Simulation summary

[Boltzmann equation in r2SCAN] Sr₂Fe₃O₃Se₂ [No. 55]: off-diagonal fraction κOD/κL at room temperature (BTE, r2SCAN) = 14.81 %, mean fractional phonon linewidth at room temperature from r²SCAN Boltzmann transport calculations = 2.97 %
[HSE06, intrinsic part, bands filled at 300 K] Y₃BiTe₃ [No. 11]: intrinsic spin Hall conductivity calculated with HSE06 = -9 ħ/e S/cm, unconventional spin Hall conductivity (HSE06, spin polarisation along the spin flow) = 70 ħ/e S/cm
[Eliashberg theory (on r2SCAN's linear response, with PBEsol's spin-orbit correction)] Cs3Au4 [Immm]: Sommerfeld constant from r2SCAN with any spin-orbit coupling correction included = 3.30 mJ/(mol K²), anisotropic Eliashberg Tc (r2SCAN, with any spin-orbit correction) = 0.0 K, λ = 0.24, r2SCAN superconducting transition temperature from isotropic Eliashberg theory including any spin-orbit correction = 0.0 K, electron–phonon coupling constant times mean square phonon energy (r2SCAN, including any spin–orbit correction) = 11 meV², ωln = 5.86 meV
[r2SCAN+rVV10] Li₃Sn₄Se₈ [No. 12]: net transport spin polarization along the majority-spin direction = 0.00 %, root-mean-square band velocity at EF = 6.49 10⁵ m/s, minimum plasma frequency over all directions = 2.70 eV, product of bulk resistivity and electron mean free path = 34.5 10⁻¹⁶ Ω m², ρ × λ (best axis) = 27.9 10⁻¹⁶ Ω m², highest ρλ among the transport axes = 43.4 10⁻¹⁶ Ω m²
[Boltzmann equation in r2SCAN+rVV10] Zn₄TeSe₃ [No. 160]: off-diagonal fraction κOD/κL at room temperature (BTE, r2SCAN) = 2.00 %, anisotropy factor κ_lat(max)/κ_lat(min) at room temperature from the BTE with the r2SCAN meta-GGA = 1.28, worst-direction phonon thermal conductivity kph at room temperature (Boltzmann transport, r2SCAN) = 10.23 W m⁻¹ K⁻¹, mean fractional phonon linewidth at room temperature from r²SCAN Boltzmann transport calculations = 1.00 %, lattice thermal conductivity (κxx + κyy + κzz)/3 at room temperature (r2SCAN, BTE) = 12.15 W m⁻¹ K⁻¹, orientationally averaged lattice contribution to the thermal conductivity for a crystallite size of 20 nm at room temperature (vdW-corrected r2SCAN) = 2.96 W m⁻¹ K⁻¹
[r²SCAN] LiTaTeO6 [R3]: mean sound velocity (Debye average) = 4.34 km/s, maximum speed of sound in any direction = 7.43 km/s, minimum acoustic velocity v_min over all propagation directions = 3.37 km/s, polycrystalline acoustic impedance = 42.5 MRayl, Cahill minimum thermal conductivity κ_min at room temperature = 1.30 W m⁻¹ K⁻¹
[Meep, on r2SCAN] Zr₂Pd [No. 63]: contrast for dense lines and spaces on the mask = 92.5 %, mask's best-focus shift between two pitches = 12.1 nm
[r²SCAN] Ca2LaRuO6 [P21]: average volume per atom = 13 Å3/atom